First-principles data

| formula | space group | system | method | result |
|---|---|---|---|---|
| Cd4SiS6 | Cc, No. 9 | H(i) | r2SCAN+rVV10, against HSE06's band edges | defect's donor level, below the conduction-band bottom 0.07 eV; defect's acceptor level, above the valence-band top 2.51 eV; defect's deepest level, from the nearer band edge 0.07 eV |
| scheelite-type caesium pertechnetate | I41/a, No. 88 | Ba(Cs) | r2SCAN, against HSE06's band edges | defect's donor level, below the conduction-band bottom 1.52 eV; defect's deepest level, from the nearer band edge 1.52 eV |
| Cu3NbTe2S2 | Cmm2, No. 35 | H(i) | r2SCAN+rVV10, against HSE06's band edges | defect's donor level, below the conduction-band bottom 1.04 eV; defect's acceptor level, above the valence-band top 0.96 eV; defect's deepest level, from the nearer band edge 0.70 eV |
| Li2Mg3S4 | R-3m, No. 166 | P(S) | r2SCAN, against HSE06's band edges | defect's donor level, below the conduction-band bottom 3.29 eV |
| AgInS2 | Pna21 | interstitial H | r2SCAN+rVV10, against HSE06's band edges | defect's donor level, below the conduction-band bottom 0.06 eV; interstitial hydrogen's acceptor level above the valence-band top 1.55 eV; defect's deepest level, from the nearer band edge 0.06 eV |
| SrMg2N2 | P-3m1, No. 164 | H(i) | r2SCAN, against HSE06's band edges | defect's donor level, below the conduction-band bottom 0.65 eV; interstitial hydrogen's acceptor level above the valence-band top 2.26 eV; defect's deepest level, from the nearer band edge 0.65 eV |
| CsKS3 | Cmc21, No. 36 | H(i) | r2SCAN+rVV10, against HSE06's band edges | defect's donor level, below the conduction-band bottom 2.05 eV; interstitial hydrogen's acceptor level above the valence-band top 1.51 eV; defect's deepest level, from the nearer band edge 0.99 eV |
| Re3Se4Br | P21/c, No. 14 | H(i) | r2SCAN+rVV10, against HSE06's band edges | defect's donor level, below the conduction-band bottom 0.80 eV; defect's acceptor level, above the valence-band top 1.34 eV; defect's deepest level, from the nearer band edge 0.80 eV |
| PbGeS3 | P21/c, No. 14 | P(S) | r2SCAN+rVV10, against HSE06's band edges | defect's donor level, below the conduction-band bottom 2.70 eV; dopant's acceptor level above the valence-band top 0.86 eV; defect's deepest level, from the nearer band edge 0.86 eV |
| Pb2O(SeO4) | C2/m | interstitial H | r2SCAN, against HSE06's band edges | defect's donor level, below the conduction-band bottom 0.90 eV; interstitial hydrogen's acceptor level above the valence-band top 2.86 eV; defect's deepest level, from the nearer band edge 0.90 eV |
| LaScS3 | Pnma, No. 62 | P(S) | r2SCAN, against HSE06's band edges | defect's donor level, below the conduction-band bottom 1.65 eV; dopant's acceptor level above the valence-band top 1.14 eV; defect's deepest level, from the nearer band edge 1.14 eV |
| Re4Te3Se5 | P1 | interstitial H | r2SCAN+rVV10, against HSE06's band edges | defect's donor level, below the conduction-band bottom 0.54 eV; interstitial hydrogen's acceptor level above the valence-band top 0.91 eV; defect's deepest level, from the nearer band edge 0.54 eV |